First-principles data

- (11$\bar{2}$0) AuCu$_{3}$Sn$_{2}$Bi$_{2}$ surface in P3m1, #156, 6.4 Å slab: hybrid DFT (HSE06) (remark: doubtful) N(E) within ~0.2 eV of E$_{F}$ 0.366 states/eV per atom